Computed values

We ran harmonic transition-state theory on RPBE//rev-vdW-DF2 on the reaction Ir(MeCp)(chd)* → Ir(MeCp)* + chd* on Ir(111) precovered with 3.7 NH per nm² (1.61 nm² cell, chd: 1,3-cyclohexadiene) (remark: the layer has a lower arrangement that the search missed; the search may have missed a lower arrangement of the layer; the path may rise further; only an estimate, as no saddle converged; may be too fast, as any rise to the separated fragments isn't counted) and found that its base-10 logarithm of the reaction probability per incident gas molecule at 300 °C, if not blocked by the layer is -20.1.

When the surface reaction N<sub>2</sub>H<sub>4</sub>(ads) → 2 NH<sub>2</sub>(ads) on Mo(110) with CO preadsorbed at a coverage of 7.1 nm⁻² (A = 1.12 nm²) is calculated with harmonic transition-state theory on rev-vdW-DF2 (remark: this method missed its lab check on clean surfaces' barriers; any barrier to entering the layer is left out), the base-10 logarithm of the reaction probability per incident gas molecule at 300 °C, if not blocked by the layer is 0.0.

We ran harmonic transition-state theory on RPBE//rev-vdW-DF2 on the reaction Ru(CH3)Cp(CO)2* → RuCp(CO)2* + CH3* on Ru(0001) precovered with 7.5 CO per nm² (1.59 nm² cell) (remark: may be too fast, as any rise to the separated fragments isn't counted) and found that its base-10 logarithm of the reaction probability per incident gas molecule at 300 °C, if not blocked by the layer is -23.1.

When the reaction SiH<sub>3</sub>OC(CH<sub>3</sub>)(CHC(CH<sub>3</sub>)(O))* → acac* + SiH<sub>3</sub>* on Ni/Si-terminated NiSi(010) (axes b < a < c) (acac: acetylacetonate) is calculated with harmonic transition-state theory on optB88-vdW//rev-vdW-DF2 (remark: the same calculation in rev-vdW-DF2 missed its lab check on barriers), the log10 of the reaction probability per incident gas molecule at 300 °C is 0.0.

When the reaction Ti(N(CH3)2)2Cl2* → Ti(N(CH3)2)Cl2* + N(CH3)2* on Si-terminated C54-TiSi2(111) precovered with 8.8 Cl per nm² (A = 1.36 nm²) is calculated with harmonic transition-state theory on rev-vdW-DF2 (remark: this method missed its lab check on clean surfaces' barriers; the surface itself rearranges; counts from the reactant's rearranged layer; the top may be too high, as its layer is in a higher form than the reactant's; the search may have missed a lower arrangement of the layer; may include a further rebuilding of the surface; DFT didn't follow the whole path; may be too fast, as any rise to the separated fragments isn't counted), the base-10 logarithm of the reaction probability per incident gas molecule at 300 °C, if not blocked by the layer is -38.6.

When the bond-breaking step CH<sub>3</sub>CH(CH<sub>3</sub>)OH* → CH<sub>3</sub>CH(CH<sub>3</sub>)O* + H* on chlorine-precovered rhodium (111), 6.0 Cl nm⁻² (A = 1.01 nm²) is calculated with harmonic transition-state theory on optB88-vdW//rev-vdW-DF2 (remark: the same calculation in rev-vdW-DF2 missed its lab check on clean surfaces' barriers; any barrier to entering the layer is left out; may be too fast, as any rise to the separated fragments isn't counted), the base-10 logarithm of the reaction probability per incident gas molecule at 300 °C, if not blocked by the layer is -4.6.

We ran harmonic transition-state theory on RPBE//rev-vdW-DF2 on the reaction AlH3(N(CH3)3)* → AlH3* + N(CH3)3* on Al/Sc-terminated Al3Sc(111) precovered with 2.5 (MeCp) per nm² (2.03 nm² cell) (remark: the surface itself rearranges; the layer rearranges into a higher form than its reference, and a lower one may exist; may include a further rebuilding of the surface; may be too fast, as any rise to the separated fragments isn't counted) and found that its base-10 logarithm of the reaction probability per incident gas molecule at 300 °C, if not blocked by the layer is -12.6.

When the reaction Co(tmeda)Cl2* → Co(CH3N(CH3)CH2CHN(CH3)CH3)Cl2* + H* on Si-terminated CoSi2(111) precovered with 6.1 Co per nm² (1.49 nm² cell, tmeda: tetramethylethylenediamine) is calculated with harmonic transition-state theory on rev-vdW-DF2 (remark: this method missed its lab check on clean surfaces' barriers; the barrier may be too high, as the path starts above the reactants' lowest state; may be too fast, as any rise to the separated fragments isn't counted), the log10 of the reaction probability per incident gas molecule at 300 °C is 0.0.

We ran harmonic transition-state theory on r2SCAN+rVV10//rev-vdW-DF2 on the reaction SiH3N(CH3)2* → SiH2N(CH3)2* + H* on Ru/Si-terminated CsCl-type RuSi(110) precovered with 2.1 tmm per nm² (0.97 nm² cell, tmm: trimethylenemethane) (remark: the same calculation in rev-vdW-DF2 missed its lab check on clean surfaces' barriers; may be too fast, as any rise to the separated fragments isn't counted) and found that its base-10 logarithm of the reaction probability per incident gas molecule at 300 °C, if not blocked by the layer is 0.0.

We ran harmonic transition-state theory on rev-vdW-DF2 on SiH<sub>3</sub>N(CH<sub>3</sub>)<sub>2</sub>* dissociation to N(CH<sub>3</sub>)<sub>2</sub>* and SiH<sub>3</sub>* on the Si-terminated TaSi<sub>2</sub>(10-12) surface at a precoverage of 7.9 Br nm⁻² (A = 1.53 nm²) (remark: this method missed its lab check on clean surfaces' barriers; the layer has a lower arrangement that the search missed; the saddle has no imaginary mode on a rigid slab; the surface itself rearranges; the layer rearranges into a higher form than its reference, and a lower one may exist; may include a further rebuilding of the surface; a lower path, on which other bonds change too, may exist; may be too fast, as any rise to the separated fragments isn't counted) and found that its base-10 logarithm of the reaction probability per incident gas molecule at 300 °C, if not blocked by the layer is -34.5.

We ran harmonic transition-state theory on optB88-vdW//rev-vdW-DF2 on the reaction Ni(iPr-amd)2* → Ni(CH3CH(CH3)NC(CH3)NC(CH3)CH3)(iPr-amd)* + H* on Al/Ni-terminated NiAl(110) precovered with 2.4 CH3 per nm² (1.64 nm² cell, iPr-amd: N,N'-diisopropylacetamidinate) (remark: the same calculation in rev-vdW-DF2 missed its lab check on clean surfaces' barriers; the barrier may be far too high, as the path may not begin at the reactant's lowest pose; the surface itself rearranges; any barrier to entering the layer is left out; may be too fast, as any rise to the separated fragments isn't counted) and found that its base-10 logarithm of the reaction probability per incident gas molecule at 300 °C, if not blocked by the layer is 0.0.

When the surface reaction HF(a) → F(a) + H(a) over Si-terminated Mo<sub>3</sub>Si(110) precovered by F at 8.9 per nm² (A = 1.35 nm²) is calculated with harmonic transition-state theory on r2SCAN+rVV10//rev-vdW-DF2 (remark: the same calculation in rev-vdW-DF2 missed its lab check on clean surfaces' barriers; the surface itself rearranges; any barrier to entering the layer is left out), the base-10 logarithm of the reaction probability per incident gas molecule at 300 °C, if not blocked by the layer is -0.8.

We ran harmonic transition-state theory on r2SCAN+rVV10//rev-vdW-DF2 on Si<sub>3</sub>H<sub>8</sub>* → SiH<sub>3</sub>SiH<sub>2</sub>* + SiH<sub>3</sub>* on NiSi<sub>2</sub>(111) with Si termination and a CO precoverage of 7.8 per nm² (A = 1.15 nm²) (remark: the same calculation in rev-vdW-DF2 missed its lab check on clean surfaces' barriers; the layer has a lower arrangement that the search missed; counts from the reactant's rearranged layer; the top may be too high, as its layer is in a higher form than the reactant's; the layer is metastable; only an estimate, as no saddle converged) and found that its base-10 logarithm of the reaction probability per incident gas molecule at 300 °C, if not blocked by the layer is -14.8.

We ran harmonic transition-state theory on optB88-vdW//rev-vdW-DF2 on the reaction Ru(dmbd)(CO)3* → Ru(CO)3* + dmbd* on Al-terminated RuAl(100) precovered with 22.3 Ru per nm² (1.61 nm² cell, dmbd: 2,3-dimethylbutadiene) (remark: the same calculation in rev-vdW-DF2 missed its lab check on clean surfaces' barriers; the surface itself rearranges; the layer rearranges into a higher form than its reference, and a lower one may exist; the search may have missed a lower arrangement of the layer; no saddle was found on the path; may be too fast, as any rise to the separated fragments isn't counted) and found that its log10 of the reaction probability per incident gas molecule at 300 °C is 0.0.

When the surface reaction AlI<sub>3</sub>* → AlI<sub>2</sub>* + I* over Al-terminated Al<sub>3</sub>Ti(110) with a preadsorbed I density of 6.4 per nm² (A = 1.4 nm²) is calculated with harmonic transition-state theory on r2SCAN+rVV10//rev-vdW-DF2 (remark: the same calculation in rev-vdW-DF2 missed its lab check on clean surfaces' barriers; the layer has a lower arrangement that the search missed; the surface itself rearranges; the layer rearranges into a higher form than its reference, and a lower one may exist; only an estimate, as no saddle converged; may be too fast, as any rise to the separated fragments isn't counted), the base-10 logarithm of the reaction probability per incident gas molecule at 300 °C, if not blocked by the layer is -19.4.

We ran harmonic transition-state theory on r2SCAN+rVV10//rev-vdW-DF2 on the reaction Cu(iPr-amd)* → Cu(CH3CH(CH2)NC(CH3)NCH(CH3)CH3)* + H* on Al-terminated θ-CuAl2(001) precovered with 16.4 H per nm² (1.83 nm² cell, iPr-amd: N,N'-diisopropylacetamidinate) (remark: the same calculation in rev-vdW-DF2 missed its lab check on clean surfaces' barriers; the surface itself rearranges; the layer rearranges into a higher form than its reference, and a lower one may exist; may include a further rebuilding of the surface; any barrier to entering the layer is left out; may be too fast, as any rise to the separated fragments isn't counted) and found that its base-10 logarithm of the reaction probability per incident gas molecule at 300 °C, if not blocked by the layer is 0.0.

When the reaction SiH2Cl2* → SiHCl2* + H* on Si-terminated PtSi(011) (axes b < a < c) precovered with 17.7 Pt per nm² (1.58 nm² cell) is calculated with harmonic transition-state theory on rev-vdW-DF2 (remark: this method missed its lab check on clean surfaces' barriers), the log10 of the reaction probability per incident gas molecule at 300 °C is 0.0.

When the dissociation of adsorbed Co(CO)<sub>3</sub>(NO) into adsorbed Co(CO)<sub>3</sub> and NO on the Co/Si-terminated CoSi(100) surface bearing 4.3 I atoms per nm² (A = 1.17 nm²) is calculated with harmonic transition-state theory on rev-vdW-DF2 (remark: this method missed its lab check on clean surfaces' barriers; any barrier to entering the layer is left out; may be too fast, as any rise to the separated fragments isn't counted), the base-10 logarithm of the reaction probability per incident gas molecule at 300 °C, if not blocked by the layer is 0.0.

We ran harmonic transition-state theory on optB88-vdW//rev-vdW-DF2 on the reaction WO2Cl2* → WOCl2* + O* on Si-terminated tetragonal WSi2(112) precovered with 12.1 O per nm² (1.24 nm² cell) (remark: the same calculation in rev-vdW-DF2 missed its lab check on clean surfaces' barriers; the barrier may be far too high, as the path may not begin at the reactant's lowest pose; the surface itself rearranges; the layer rearranges into a higher form than its reference, and a lower one may exist; may include a further rebuilding of the surface; only an estimate, as no saddle converged; may be too fast, as any rise to the separated fragments isn't counted) and found that its base-10 logarithm of the reaction probability per incident gas molecule at 300 °C, if not blocked by the layer is 0.0.

When the reaction SiH3Cl* → SiH3* + Cl* on Si-terminated tetragonal MoSi2(112) precovered with 5.6 I per nm² (1.24 nm² cell) is calculated with harmonic transition-state theory on optB88-vdW//rev-vdW-DF2 (remark: the same calculation in rev-vdW-DF2 missed its lab check on clean surfaces' barriers; the barrier may be too high, as the path starts above the reactants' lowest state; the surface itself rearranges; the layer rearranges into a higher form than its reference, and a lower one may exist; the search may have missed a lower arrangement of the layer), the base-10 logarithm of the reaction probability per incident gas molecule at 300 °C, if not blocked by the layer is -14.8.